First-principles data

Crystal & Space group & Method & Remark & Energy of mixing from MnRu2Sb and MnRu2As in the Fm-3m structure [meV/atom] \\
\hline
tetragonal Mn$_2$Ru$_4$SbAs & P4/mmm & TM & doubtful: it includes the strain energy of another functional's geometry & 7.778 \\